First-principles data

| formula | space group | case | functional | remark | conduction-band effective mass [m0] |
|---|---|---|---|---|---|
| Mg3ZnS4 | P-43m | - | r²SCAN | - | 0.26 |
| PbMn₂Cl₆ | P3̄1m | under uniaxial strain of -2% in the [0001] direction | r²SCAN | doubtful | 1.32 |
| MgBeCd₂Te₄ | P3m1 | - | HSE | - | 0.15 |
| LiLuCl4 | I41/a | - | GGA-PBEsol | - | 1.62 |